Calculated properties

TlHI2 (P21/c) was studied in r2SCAN+rVV10, where its mean Bader basin volume (Tl) equals 33.3 Å³, its mean Bader basin volume (H) equals 6.2 Å³ and its mean Bader basin volume (I) equals 48.7 Å³.
La2Mg (I4/mmm) was studied in r²SCAN, where its absorption of a small sphere in water (400 to 700 nm) equals 19 μm²/μm³ and its absorption of a small sphere in water (700 to 1350 nm) equals 4.9 μm²/μm³.
A-site-ordered perovskite BaLaCo2O6 (P4/mmm) was studied in r2SCAN+U, where its field gradient Vzz (Ba) equals -0.40 ×10²¹ V/m², its field gradient's asymmetry (Ba) equals 0.00, its quadrupole coupling size (Ba) equals 2.29 MHz, its highest NQR line (Ba) equals 1.15 MHz, its field gradient Vzz (La) equals -3.58 ×10²¹ V/m² and its field gradient's asymmetry (La) equals 0.00.
Within r2SCAN shifted to the HSE06 gap, orthorhombic La4Zn3O9 (Pnma) is found to have a refractive index at 589 nm (along a) of 2.05, a refractive index at 589 nm (along b) of 2.12 and a refractive index at 589 nm (along c) of 2.09.
K2Mn2CrO6 (C2) was studied in r2SCAN+U, where its other spins edge below the valence band top equals 0.47 eV and its other spins edge above the conduction band bottom equals 0.14 eV.
Within r²SCAN, rhombohedral GdAuAl4Ge2 (R-3m) is found to have a plasma frequency of 3.69 eV, a rms Fermi velocity of 7.38 ×10⁵ m/s, a resistivity times mean free path of 27.5 ×10⁻¹⁶ Ω m², a lowest plasma frequency of 1.81 eV, a highest plasma frequency of 4.34 eV and a resistivity times mean free path along best axis of 20.0 ×10⁻¹⁶ Ω m².
Within r2SCAN+rVV10 shifted to the HSE06 gap, monoclinic C10H10Cl2O3 (P21) is found to have an onset of direct absorption at 1 per μm of 5.03 eV, a calculated onset above band gap of 0.02 eV, an onset of direct absorption at 10 per μm of 5.16 eV, a direct absorption at 589 nm of 0.00 per μm and an efficiency of an ideal solar cell 0.5 μm thick by direct absorption of 0.0 %.
cubic ScTaFe4 (F-43m) was studied in r²SCAN, where its plasma frequency equals 3.82 eV, its rms Fermi velocity equals 3.63 ×10⁵ m/s, its resistivity times mean free path equals 12.8 ×10⁻¹⁶ Ω m² and its spin polarisation of current equals 16 %.